Simulation summary

BaSrSbVO<sub>6</sub> (space group F-43m) by DFT (PBEsol) -> highest spin moment of any atom 1.465 μB
(11-20)-oriented Pb<sub>3</sub>CdS<sub>4</sub> surface (space group R-3m), film 6.1 angstroms in thickness by hybrid DFT (HSE06) -> theoretical E<sub>g</sub> 0.9 eV
In<sub>3</sub>NP<sub>2</sub> (space group Pm), N-site C (C<sub>N</sub>) (site 2 of 2), substitution level 1/4 by DFT (r2SCAN) -> lattice parameter a 6.938 angstrom, b lattice parameter 3.894 angstrom, lattice parameter c 9.759 angstrom, average distance from the impurity site to the 4 nearest atoms 2.209 angstrom, lattice volume change on a per-atom basis 0.417 %
CdMgZn<sub>2</sub>S<sub>2</sub>Se<sub>2</sub> (space group P2) by DFT (PBEsol) -> CBM effective mass 0.14 m0
rhombohedral Al4C3 (space group R-3m), under -1.5% of biaxial strain in the (0001) plane by TPSS -> theoretical largest spacing between adjacent energy levels near the Fermi level 1.241 eV, theoretical energy gap between occupied and unoccupied states 1.241 eV; vs lab value: unstrained Al4C3 (R-3m): band gap = 2.0 eV (approximate value)
Hf2Mn (space group Fd-3m), neutral Hf vacancy (6-fold site), 24-atom cell, Hf-rich by PET-OMat-S (machine-learned potential) -> E<sub>form</sub> 2.5 eV
(100)-oriented KAg<sub>2</sub>AsO<sub>4</sub> surface (space group I-42m), film 8.8 angstroms in thickness by DFT (r2SCAN) -> surface energy 0.4 J/m2
ScInGa<sub>2</sub>Al<sub>4</sub>O<sub>12</sub> (space group Pm) by revPBE -> theoretical E<sub>g</sub> 3.1 eV
Al<sub>4</sub>P<sub>2</sub>S<sub>3</sub>, film, in (11-20) orientation,, thickness ≈ 8 Å, indices referred to the ordered cell, Te substituted for the outermost S by r2SCAN+D3(BJ) -> density of states within about 0.2 eV of the Fermi energy 0.385 states/eV per atom
ScBC (space group P63/mmc), neutral C interstitial, 24-atom cell by DFT (LDA) -> density of states within about 0.4 eV of the Fermi energy 0.199 states/eV per atom
(010)-oriented calcium fluoride surface (space group Pnma), film 3.6 angstroms in thickness by DFT (PBE) -> surface energy 0.2 J/m2; vs lab value: CaF2 (phase not stated): surface energy = 0.45 J/m² (78 K)
WSSe (space group Pm), freestanding sheet, 3-layer stack by r2SCAN+D3(BJ)-ATM (remark: doubtful) -> ionization potential (IP) 4.5 eV
(100)-oriented RuIrO<sub>4</sub> surface (space group P-42<sub>1</sub>m), film 8.9 angstroms in thickness by DFT (LDA) -> density of states within about 0.2 eV of the Fermi energy 0.785 states/eV per atom
Sb4Se3Te3 (space group C2/m) by DFT (PBEsol) -> minimum interatomic distance 2.791 angstrom
GaP (space group R-3m) by PET-OMAD-S (machine-learned potential) -> formation energy from the elements -0.3 eV per atom; vs lab value: GaP (zincblende, F-43m): formation enthalpy = -0.5193 eV/atom (298 K)
CoWP (space group Pnma) by DFT (LDA) (remark: doubtful: it includes the strain energy of another functional's geometry) -> formation energy from the elements -0.6 eV per atom
kochkarite (PbBi<sub>4</sub>Te<sub>7</sub>) (space group P-3m1), neutral Te vacancy defect (Vac<sub>Te</sub>) (site 3 of 4), 36-atom supercell, referenced to the pure elements by PET-OMAD-S+D3(BJ) (machine-learned potential) -> E<sub>form</sub> 1.6 eV
Li2TaNbO6 (space group R3), neutral Li-on-Nb antisite, 40-atom cell, from the pure elements by PET-OMat-S (machine-learned potential) -> E<sub>form</sub> 11.2 eV
WRuO4, (100) film, about 10 Å thick ({110} on the underlying tetragonal axes), with S for the outermost O by DFT (PBE) -> density of states within about 0.2 eV of the Fermi energy 0.345 states/eV per atom, spin polarization near E<sub>F</sub> -10.02 %, highest spin moment of any atom 0.489 μB
GaScAlBN<sub>4</sub> (space group Aem2) by DFT (LDA) (remark: doubtful: it includes the strain energy of another functional's geometry) -> mixing energy relative to GaAl<sub>2</sub>BN<sub>4</sub> and GaSc<sub>2</sub>BN<sub>4</sub> in the Aem2 structure 51.53 meV/atom
Ga<sub>6</sub>TeSe<sub>5</sub> (space group Cm) by r2SCAN+D3(BJ) (remark: doubtful) -> CBM effective mass 0.14 m0
La2SbBi (space group R-3m), (11-20) surface, 9.2 Å film by DFT (PBE) (remark: doubtful) -> workfunction 3.4 eV
germanium nitride (space group I-43d) by DFT (PBEsol) -> lattice parameter a 6.808 angstrom, mass density 5.767 g/cm³, nearest-neighbor distance averaged over all atoms 1.848 angstrom, mean Ge–neighbor distance (4 nearest neighbors) 1.848 angstrom; vs lab value: Ge3N4 (phase not stated): density = 5.25 g/cm³ (300 K)
Ga<sub>2</sub>AlAs<sub>3</sub> (space group I-4m2), neutral As vacancy defect (Vac<sub>As</sub>) (next to 4 Ga), biaxially strained by +1% in the (001) plane, supercell of 30 atoms, pure-element chemical potentials by PET-OMat-S (machine-learned potential) -> E<sub>form</sub> 3.0 eV